crystal	symmetry	functional	energy of formation [eV per atom]
orthorhombic Ba2HgAs2	Pnnm, #58	r2SCAN+rVV10	-1.03